Mg16Ca7LiF48 in P2, no. 3
functional: r2SCAN0
heat of formation: -3.9 eV/atom

Ru2KSb2 in I4/mmm, no. 139
functional: r2SCAN+rVV10
heat of formation: -0.2 eV/atom

HfTh4Ge3 in I4/mcm, no. 140
functional: DFT-PBEsol
heat of formation: -0.6 eV/atom

Hg2Zr8N7 in P-3m1
functional: DFT-r2SCAN
heat of formation: -1.6 eV/atom

Hf3Co2CuInSb2 in P3m1
functional: DFT-r2SCAN
heat of formation: -0.5 eV/atom

Zn4Cd11AgTe15Br in Cm, no. 8, spin polarisation off
functional: HSEsol
heat of formation: -0.5 eV/atom

InSmSrSeS3 in Pnma, no. 62
functional: r2SCAN+rVV10
heat of formation: -1.8 eV/atom

CaSi2S5 in C2/m, no. 12
functional: DFT-r2SCAN
heat of formation: -1.1 eV/atom

Nb4WReB4 in P4/m
functional: DFT-r2SCAN
heat of formation: -0.7 eV/atom

Mn2Fe8Hg3 in P-4m2
functional: DFT-r2SCAN
heat of formation: 0.1 eV/atom

pyrite-type PtBi2 in Pa-3
functional: DFT-r2SCAN
heat of formation: -0.3 eV/atom

InRbAsTe in Cmcm, no. 63
functional: r2SCAN+rVV10
heat of formation: -0.6 eV/atom

Tm6C3Te2 in C2/m, no. 12
functional: r2SCAN+rVV10
heat of formation: -1.0 eV/atom

Rh3Mg2Lu2Te8 in R-3m, no. 166
functional: rev-vdW-DF2
heat of formation: -0.7 eV/atom

Ga4Co8Sc18GeSi in P4/mmm, no. 123
functional: DFT-r2SCAN
heat of formation: -0.4 eV/atom

Ba3PON3 in P2_13, no. 198
functional: DFT-r2SCAN
heat of formation: -1.5 eV/atom